When Fe2Pt7 in P-31m is calculated with DFT-r2SCAN, the crystallographic density D_x is 18.43 g cm⁻³, the cohesive energy (E_coh) is 5.67 eV atom⁻¹ and the DOS at E_F is 0.599 per eV per atom. In experiments on CsTaWO6 (defect pyrochlore, Fd-3m), the optical gap is 3.8 eV (powder, undoped). We ran DFT-HSE06 on CsTaWO₆ in P4₁22, no. 91 and found that its calculated band-gap energy is 4.4 eV. When Sc₃Al in P6₃/mmc, no. 194 is calculated with DFT-r2SCAN, the volume per atom is 22 Å³ per atom. When LuGaZrSn₄O₁₃ in C2/m, no. 12 is calculated with DFT-HSE06, the volume per atom is 13 Å³ per atom.